Simulation summary

* (001)-oriented PuPt surface [Cmcm, #63], 8.5 Å film: DFT (LDA) E_vac − EF 3.7 eV
* La3Cu2Sn2 [Immm, #71]: DFT-HSE06 N(E) within ~0.2 eV of EF 0.490 states/eV per atom, spin polarization around the Fermi energy 49.89 %, largest on-site spin moment 0.160 Bohr magnetons
* Ge6SnTe8 [R-3], sheet, 1 layer: r2SCAN+rVV10 energy of cleavage 0.3 J/m²
* orthorhombic YTiO3, Ge substitutional on O (GeO) (4-fold site), 1 in 24: DFT-PBEsol (remark: doubtful: the moment doesn't fit the electron count, so bands are partly filled on this k-mesh) N(E) within ~0.4 eV of EF 0.417 states/eV per atom, spin polarization around the Fermi energy 40.47 %, total spin magnetic moment of the cell 4.827 Bohr magnetons, largest on-site spin moment 0.509 Bohr magnetons
* In2Ga2S3Se [Cm, #8], nanosheet, 1 layer: rev-vdW-DF2 calculated lowest direct bandgap 1.913 eV
* OsTlO3 [R-3]: HISS (remark: doubtful: the gap is so narrow that the bands may be crossed or inverted) calculated lowest direct bandgap 0.275 eV
* ilmenite-type ZnTiO3 [R-3], V substituting for Zn, 12.5% V: DFT (LDA) total spin magnetic moment of the cell 3 Bohr magnetons, largest on-site spin moment 2.579 Bohr magnetons
* SiSSe [P21/c, #14]: DFT (LDA) (remark: doubtful: it includes the strain energy of another functional's geometry) formation energy -0.6 eV/atom
* (10-10)-oriented NaN3 surface [R-3m, #166], 5.3 Å film: LAK electron affinity χ 1.9 eV
* Sc4In2AlN7 [Imm2, #44], neutral N vacancy (VN) (site 1 of 7), 28-atom cell, from the pure elements: DFT (LDA) (remark: doubtful: it includes the strain energy of another functional's geometry) formation energy E_f 3.3 eV
* (010)-oriented Mg6SSe5 surface [C2/m, #12], 17.2 Å film: optB86b-vdW (remark: doubtful: it includes the strain energy of another functional's geometry) surface energy γ 0.9 J/m²
* Ba2In2O5 [C2/c, #15], Pb substitutional on In (PbIn), 1 in 8: AM05 calculated HOMO-LUMO gap 0.000 eV